Ge2BiSbTe5(010) [Cm] (film thickness 9.1 Å) was studied in DFT (PBE), where its E_vac − E_F equals 4.7 eV.

Within PET-MAD-S 1.6 (machine-learned potential), ordered Hf0.5Ti0.5Ge(010) [Amm2] (film thickness 3.8 Å) is found to have a surface energy of 1.7 J/m^2.